crystal, symmetry, system, method, remark, result
(100)-oriented HgCuAgSiS4 surface, I-4, 13.8 Å thick layer, r2SCAN meta-GGA, -, average nearest-neighbor distance 2.252 Å; film thickness t from the outermost nuclear positions 13.63 Å; smallest interatomic separation 2.079 Å
(010)-oriented IrRuO4 surface, Cmmm, 6.3 Å thick layer, r2SCAN meta-GGA, -, average nearest-neighbor distance 1.940 Å; film thickness t from the outermost nuclear positions 5.743 Å; smallest interatomic separation 1.875 Å
(110)-oriented Zn2HfSc surface, Fm-3m, 9.3 Å thick layer, r2SCAN meta-GGA, -, average nearest-neighbor distance 2.809 Å; film thickness t from the outermost nuclear positions 7.125 Å; smallest interatomic separation 2.779 Å
(11-20)-oriented TiHfN surface, P3m1, 12.4 Å thick layer, r2SCAN meta-GGA, -, average nearest-neighbor distance 2.092 Å; film thickness t from the outermost nuclear positions 10.98 Å; smallest interatomic separation 1.936 Å
(100)-oriented Cu3Ag2 surface, P4/mmm, 9.7 Å thick layer, r2SCAN meta-GGA, -, average nearest-neighbor distance 2.538 Å; film thickness t from the outermost nuclear positions 8.394 Å; smallest interatomic separation 2.397 Å
CdSbO2F, P21/m, "two-dimensional crystal, 1 monolayer", HSE06+D3, -, average nearest-neighbor distance 2.075 Å; thickness d from the bottommost to the topmost atom 4.635 Å; a-axis lattice constant 4.112 Å; lattice constant b 7.330 Å
(100)-oriented alpha-magnesium sesquicarbide surface, -, 7.9 Å thick layer, HSE06 hybrid DFT, -, average nearest-neighbor distance 1.642 Å; film thickness t from the outermost nuclear positions 7.144 Å; smallest interatomic separation 1.285 Å
In5Rh2Ba, -, "(010) thin film, approximately 8 Å thick, indexed in the ordered unit cell, with Mg on the outermost In sites", GGA-PBEsol, -, average nearest-neighbor distance 2.739 Å; thickness d from the bottommost to the topmost atom 6.673 Å; nearest-neighbour distance from a substitution site to the rest of the slab 2.634 Å
(001)-oriented B1 silver(I) chloride surface, -, 13.6 Å thick layer, r2SCAN meta-GGA, -, average nearest-neighbor distance 2.748 Å; film thickness t from the outermost nuclear positions 11.26 Å; smallest interatomic separation 2.716 Å
TaNb4Mn5, P4/mmm, "(110) surface, 8.6 Å film", r2SCAN meta-GGA, -, average nearest-neighbor distance 2.636 Å; film thickness t from the outermost nuclear positions 6.671 Å; smallest interatomic separation 2.623 Å
Cr2TeO6, P42/mnm, "(001) surface, 18.3 Å film", HSE06 hybrid DFT, -, average nearest-neighbor distance 1.861 Å; film thickness t from the outermost nuclear positions 17.95 Å
(110)-oriented In2NAs surface, Pmc21, 6.7 Å thick layer, r2SCAN meta-GGA, -, average nearest-neighbor distance 2.212 Å; film thickness t from the outermost nuclear positions 5.738 Å; smallest interatomic separation 2.049 Å
Sc2Fe2CSn2, C2/m, "(010) surface, 8.4 Å film", r2SCAN meta-GGA, -, average nearest-neighbor distance 2.193 Å; film thickness t from the outermost nuclear positions 7.054 Å; smallest interatomic separation 1.805 Å
(001)-oriented NaCl-type gallium(III) phosphide surface, -, 10.2 Å thick layer, r2SCAN meta-GGA, -, average nearest-neighbor distance 2.471 Å; film thickness t from the outermost nuclear positions 7.695 Å; smallest interatomic separation 2.458 Å
(010)-oriented aluminium niobate surface, C2/c, 10.1 Å thick layer, HSE06 hybrid DFT, -, average nearest-neighbor distance 1.825 Å; film thickness t from the outermost nuclear positions 9.407 Å; smallest interatomic separation 1.734 Å
α-ruthenium(III) iodide, R-3, "two-dimensional crystal, 1 monolayer", r2SCAN+rVV10, -, average nearest-neighbor distance 2.669 Å; thickness d from the bottommost to the topmost atom 3.050 Å; a-axis lattice constant 6.835 Å
P, P-3m1, "sheet, 2 layers", rev-vdW-DF2, -, average nearest-neighbor distance 2.269 Å; thickness d from the bottommost to the topmost atom 5.793 Å; average spacing between adjacent layers 4.543 Å
(010)-oriented Pb2MgSSe2 surface, Imm2, 8.8 Å thick layer, HSE06 hybrid DFT, -, average nearest-neighbor distance 2.777 Å; film thickness t from the outermost nuclear positions 6.053 Å; smallest interatomic separation 2.639 Å
AlVO4, Cmcm, "(110) surface, 4.5 Å film", r2SCAN meta-GGA, -, average nearest-neighbor distance 1.787 Å; film thickness t from the outermost nuclear positions 2.081 Å; smallest interatomic separation 1.720 Å
NbSe2Cl2, P-1, "two-dimensional crystal, 1 monolayer", HSE06+D3, -, average nearest-neighbor distance 2.457 Å; thickness d from the bottommost to the topmost atom 4.336 Å; a-axis lattice constant 6.323 Å; lattice constant b 11.36 Å
(010)-oriented Pt3SSe3Te2 surface, Cm, 5.8 Å thick layer, GGA-PBEsol, -, average nearest-neighbor distance 2.429 Å; smallest interatomic separation 2.250 Å
Ti5V7, P-3m1, "(10-10) surface, 4.3 Å film", r2SCAN meta-GGA, -, average nearest-neighbor distance 2.491 Å; film thickness t from the outermost nuclear positions 2.711 Å; smallest interatomic separation 2.367 Å
MnFe3Co, Imm2, "(010) surface, 7.0 Å film", GGA-PBEsol, doubtful, average nearest-neighbor distance 2.391 Å; film thickness t from the outermost nuclear positions 5.411 Å; smallest interatomic separation 2.353 Å
(110)-oriented MnMoV2 surface, F-43m, 10.4 Å thick layer, r2SCAN meta-GGA, -, average nearest-neighbor distance 2.490 Å; film thickness t from the outermost nuclear positions 8.427 Å; smallest interatomic separation 2.389 Å